{"formula": "tetragonal ScNiIn2", "sg": "I4/mmm", "xc": "DFT (r2SCAN)", "Fermi-level density of states [per eV per atom]": 0.66}
{"formula": "HfPdAu", "sg": "Cmmm", "xc": "DFT (r2SCAN)", "Fermi-level density of states [per eV per atom]": 0.25}
{"formula": "monoclinic CuAl", "sg": "Cm", "xc": "DFT (r2SCAN)", "Fermi-level density of states [per eV per atom]": 0.19}
{"formula": "Mg2Rh4Pt2B", "sg": "I4/mmm", "xc": "DFT (r2SCAN)", "Fermi-level density of states [per eV per atom]": 0.72}
{"formula": "orthorhombic NbRh4Ga3", "sg": "Pmma", "xc": "DFT (r2SCAN)", "Fermi-level density of states [per eV per atom]": 0.54}
{"formula": "orthorhombic CaNiGa4", "sg": "Cmcm", "xc": "DFT (r2SCAN)", "Fermi-level density of states [per eV per atom]": 0.31}
{"formula": "ErRuSi", "sg": "Pnma", "xc": "DFT (r2SCAN)", "Fermi-level density of states [per eV per atom]": 0.73}
{"formula": "tetragonal SrRuRhGe2", "sg": "I-4m2", "xc": "DFT (r2SCAN)", "Fermi-level density of states [per eV per atom]": 0.42}
{"formula": "monoclinic La2MgGe6", "sg": "C2/m", "xc": "DFT (r2SCAN)", "Fermi-level density of states [per eV per atom]": 0.19}
{"formula": "monoclinic NiGa", "sg": "C2/m", "xc": "DFT (r2SCAN)", "Fermi-level density of states [per eV per atom]": 0.42}
{"formula": "Mg2Zr", "sg": "Cmcm", "xc": "DFT (r2SCAN)", "Fermi-level density of states [per eV per atom]": 0.66}
{"formula": "NbBeBi", "sg": "Cmcm", "xc": "r2SCAN+rVV10", "Fermi-level density of states [per eV per atom]": 0.34}